ordered WS1.5Se0.5 (P-3m1), Nb_{W} (next to 3 S and 3 Se), dopant: Nb, 8.33% by PBE+D3(BJ) (remark: doubtful) → net spin moment of the cell 0.249 μB, largest spin moment on one atom 0.047 μB